Simulation summary

Formula & Space group & Case & Method & Remark & Result \\
\hline
Ta$_5$VPd$_2$ & #115 & - & DFT-PBEsol & - & calculated band gap 0.00 eV \\
MoCo$_5$ & #65 & (100)-plane biaxial strain: -3% & MACE-MPA-0 (machine-learned potential) & - & energy relative to the unstrained cell 24.75 meV/atom; mean in-plane stress, positive in tension -12.69 GPa \\
C10H14O4Pt & P-1 & at 2 GPa & rVV10 & doubtful: two programs disagree under rVV10 & electron effective mass 2.51 m_e \\
Co4NiCu3 & R-3m & at 5 GPa & DFT (r2SCAN) & - & magnetic moment 0.95 μB/atom \\
Ni$_6$AlTe$_2$ & #107 & -1.5% uniaxial strain parallel to [001] & DFT (r2SCAN) & - & mean transverse strain 0.659 % \\
Pt$_2$RhCo$_4$Ni & #123 & - & DFT (r2SCAN) & - & elastic constant C13 163.8 GPa; elastic constant C33 307.9 GPa; elastic constant C44 124.7 GPa; largest spin moment on one atom 2.138 μB; orbital moment of the most magnetic element 0.097 μB; Poisson's ratio (Hill average) 0.301 \\
ordered BeGeP$_{0.5}$Sb$_{0.5}$As & #6 & P1 configuration, 50% heteroatomic pairs & DFT-PBEsol & doubtful: it relaxed to a cell whose proportions differ from the given one's by over 8% & formation energy -0.06 eV/atom \\
NbCu$_3$Al & #63 & - & hybrid DFT (HSE06) & - & density of states within about 0.2 eV of the Fermi level 0.362 states/eV per atom \\
ordered Hg$_{0.125}$Zn$_{0.875}$S$_{0.875}$Se$_{0.125}$ & #156 & - & DFT (r2SCAN) & - & onset of strong absorption (10 per μm) 3.406 eV; reflectance at 589 nm 20.72 %; refractive index at 589 nm 2.667; extinction coefficient at 589 nm 0.089; refractive index at 193 nm 2.843; extinction coefficient at 193 nm 2.022 \\
Y6AsBi3Sb2 & C2 & - & TASK & - & density of states within about 0.4 eV of the Fermi level 0.074 states/eV per atom \\
Ag2CdGeTe4 & I-42m & -4.5% uniaxial strain along [100], other dimensions held & DFT (r2SCAN) & doubtful: the gap is so narrow that the bands may be crossed or inverted & calculated smallest direct gap 0.080 eV \\
Mg2LuWO6 & R3 & - & SevenNet-0 (machine-learned potential) & without LO-TO splitting & highest zone-center phonon 709 cm-1 \\